Within HSE06@PBE, zinc-blende cadmium telluride (F-43m) is found to have a calculated minimum direct energy gap of 1.258 eV. Experiment gives it a band gap of 1.5 eV (bulk). Within PBE, BiRuO₃ (R3c) ((0001) plane strained biaxially by +0.5%) is found to have an a-axis length of 5.824 Å, a unit cell dimension c of 12.65 Å, a crystallographic density Dx of 9.596 g cm⁻³, a mean nearest-neighbor separation of 2.134 Å, a minimum first-shell coordination distance d_min of O of 2.070 Å and a longest O–neighbour distance in the first coordination sphere of 2.084 Å. A sheet of NbMo2ReS8 (+2% biaxial strain in its plane) was studied in RPBE, where its EA equals 4.54 eV. Within PBE, Ag₂SiTe₃ (Cc) is found to have a calculated electronic band gap of 0.31 eV. Within PBE, ordered Hf₀.₅Ti₀.₅O₂ (C2/m) (strained +2.25% in shear between [010] and [001]) (remark: doubtful: the cells may differ in a second way, such as a distortion that only some of them made, so their differences needn't come from the stated change) is found to have a calculated electronic band gap of 2.72 eV. Measurements on Hf0.5Ti0.5O2 (orthorhombic, Pbcn) find an optical gap of 3.42 eV (film, annealed, indirect allowed transition, XPS Hf:Ti 0.38:0.62, optical absorption). nickel(II) oxide (R-3m) ((0001) plane strained biaxially by +3%) was studied in PW91+U, where its net spin moment equals 0.00 μB per atom. EuAl₄ (I4/mmm) was studied in PBE, where its largest atomic spin magnetic moment equals 6.719 μB. Within r²SCAN, ZnCd5Te6 (P31m) (-2% biaxial strain in the (0001) plane) is found to have a calculated electronic band gap of 1.23 eV. Within PBEsol, CsTlF₃ (Fm-3m) ((110) plane strained biaxially by -1.6%) is found to have a calculated electronic band gap of 1.51 eV. Within r2SCAN+rVV10, tetragonal perovskite PbVO₃ ((110) plane strained biaxially by +1.6%) is found to have a net spin moment of 0.20 μB per atom. Within PBE, Ga₃Al₃AsP₅ (P1) (under an applied pressure of 0.5 GPa) is found to have a calculated minimum direct energy gap of 1.635 eV. Within LAK, spinel silicon nitride (under an applied pressure of 8 GPa) is found to have a calculated electronic band gap of 4.42 eV. As measured, Si3N4 (c (cubic), Fd-3m) at ambient pressure has a band gap of 4.8 eV.